DFT results

At the B3LYP-D4/C-PCM with 12 explicit outer waters level, the aqueous [Ce(C₃H₃O₄)(H₂O)₇]²⁺ ion (capped square antiprismatic, doublet, ligand bound by 2 carboxyl O, protonated at carboxyl O; ligand, in any protonation state: malonate) shows a Ce–O(ligand carboxyl) bond distance (mean) of 2.676 Å, a d_avg(Ce–OH₂) of 2.597 Å, a number of hydrogen bonds donated to outer-sphere water molecules of 13 and a number of hydrogen bonds donated to the solute by outer-shell water molecules of 5.